We ran DFT (r2SCAN) on Ag₂MgSiSe₃S (Cm, #8) and found that its density is 4.60 g/cm³, its energy above competing phases is 54 meV/atom and its cohesive energy is 3.47 eV/atom. When BiInS₂ (Cmcm, #63) is calculated with DFT (r2SCAN), the energy of formation is -0.4 eV per atom. We ran DFT (r2SCAN) on Li₄MgN₂ (Immm, #71) and found that its net moment is 0.0 μB per atom. We ran hybrid DFT (HSE06) on KNa₄Cl₅ (R3̄m, #166) and found that its calculated least direct gap is 6.57 eV. We ran hybrid DFT (HSE06) on Mg₂HgTe₃ (Cc, #9) and found that its volume is 34 Å³ per atom. When In₂SnSe (I4̄2d, #122) is calculated with hybrid DFT (HSE06), the calculated band gap is 0.1 eV. When the Ti₃Zn₂N (210) surface (P4₁32, #213) is calculated with DFT-PBEsol, the work function is 3.8 eV. When NaFeAlH₆ (P312, #149) is calculated with DFT (r2SCAN), the mean energy to give off all its H2 is 0.45 eV per molecule and the mass that it can give off as H2 is 5.41 %. We ran DFT (r2SCAN) on the Ti₈O₁₃ (205) surface (C2/m, #12) and found that its work function is 3.2 eV. When the gamma-TiAl (101) surface (P4/mmm, #123) is calculated with DFT (r2SCAN), the work function is 4.3 eV. We ran DFT (r2SCAN) on the DyZnGa (112̄4) surface (P6₃/mmc, #194) and found that its work function is 3.7 eV. We ran DFT (r2SCAN) on Bi₁₂SnO₂₀ (I23, #197) and found that its bulk modulus is 60 GPa. When Sc₂GeTe (R3̄m, #166) is calculated with r2SCAN+rVV10, the volume is 23 Å³ per atom. When the (110) surface of Au2RhIn (P4/mmm) is calculated with DFT (r2SCAN), the surface energy is 1.0 J/m². When the AlPSe₂S₂ (001) surface (C2, #5) is calculated with DFT (r2SCAN), the surface energy is 0.0 J/m². We ran DFT (r2SCAN) on Al₂SiTe (C2/m, #12) (no spin) and found that its energy of formation is -0.2 eV per atom.